DFT results

crystal & space group & functional & result \\
\hline
WNiDyNaO6 & P2_1 & r2SCAN+U and HSE06 & electronic dielectric constant 4.29; ε_0 − ε_∞ 11.2; refractive index (RI) 2.07; Δn 0.060; reflectance R (hν < E_g) 0.122; electronic polarizability α_e 14.1 Å³ per formula unit \\
Ag2GaBSe4 & I-4 & HSE & electronic dielectric constant 7.25; refractive index (RI) 2.69; Δn 0.061; reflectance R (hν < E_g) 0.210; electronic polarizability α_e 28.3 Å³ per formula unit \\